Ta2CTe2 (R-3m); r²SCAN+rVV10; E_exf per unit area: 22.5 meV/Å^2; exfoliation energy per atom: 46 meV atom⁻¹; interlayer binding energy for an energetically more favourable stacking: 26.5 meV/Å^2; single-layer electronic density of states at the Fermi energy: 0.21 per eV per atom; energy overlap between the valence and conduction bands of a single layer: 0.46 eV
K2ZnCl4 (Pna21), (110) face, 2 Cl termination above K, from the bulk band edges; r²SCAN+rVV10; electron affinity (EA): 1.58 eV
In3AlO6 (R-3), antisite Al on the In sublattice; r²SCAN with HSE06 band edges (remark: further charges may be stable); N_unpaired (q = +3): 1; N_unpaired (q = +1): 1; N_unpaired (q = 0): 0.00
MgZn3Se4 (I-42m), Zn vacancy, Wyck. 4d, x/a = 0, y/b = 0.5, z/c = 0.25; r²SCAN with HSE06 band edges (remark: further charges may be stable); charge-state transition level (2−/−) referenced to the VBM: 1.31 eV; charge-state transition level (2−/−) under the CBM: 1.36 eV
Nb2Cr2C3 (C2/m), (31-1) surface, ending in Cr over Nb2C3; DFT-r2SCAN; E_vac − E_F: 4.10 eV
BaZr(BO3)2 (R-3), substitutional Si impurity at the B site, under the most favorable growth conditions for the defect; r²SCAN with HSE06 band edges; E_form at the VBM (q = +1): -1.56 eV; E_form at the VBM (q = 0): 2.04 eV; E_form at the VBM (q = -1): 6.08 eV
Sr3InRhO6 (R-3c), substitutional La impurity at the Sr site; r²SCAN with HSE06 band edges (remark: further charges may be stable); charge-state transition level (0/+) referenced to the VBM: 2.43 eV; charge-state transition level (0/+) under the CBM: 0.89 eV
SrPdWO6 (P312), (11-20) face, O termination above O, from the bulk band edges; DFT-r2SCAN; ionization potential (IP): 7.02 eV